DFT results

At the r2SCAN level, the (0001) surface of NaYbS2 (R-3m) (ending in half a plane of Na over S) shows an outward relaxation of surface Na atoms relative to the slab center of -0.41 Å. At the r2SCAN+rVV10 level, Cu2PuBr8 (C2/m) shows a magnetic polarization J of 0.14 T.